Simulation summary

Compound, System, Functional, Remark, ¹¹⁵In quadrupolar coupling constant C_Q [MHz], η (EFG)
low-density a-InGaZnO4 (ρ = 5.53 g/cm³), "In atom (bonded to 5 O; to 6 O without the defect; 2.49 Å from the defect) at an O vacancy (charge 0; the missing O was bonded to 3 In and 1 Zn; nearest metals In at 1.7 Å, Zn at 2.0 Å, In at 2.5 Å, In at 2.9 Å and In at 2.9 Å)", r2SCAN, "such values missed their lab check, which had only other elements; a learned potential made the glass", 220, 0.68